Computed values

We ran DD-PBE0 on HSE06 geometries on the hydrogen-tungsten pair (H_i–W_Hf) in ordered Hf0.5Zr0.5O2 (space group Pc, #7) (polar orthorhombic phase, Hf and Zr in alternate (001) planes, charge -2, spin 1/2, about C1 symmetry, nucleus: W with 1 H at 1.71 Å, 6 O at 2.06 to 2.29 Å and 1 Zr at 2.91 Å, part of the defect and with the most spin) (remark: transition-metal guests' couplings missed their lab check; the orbital term is left out, and may be large; the isotropic part lacks core polarization) and found that its axial ¹⁸³W hyperfine coupling b (A∥ = a + 2b) is 23.5 MHz.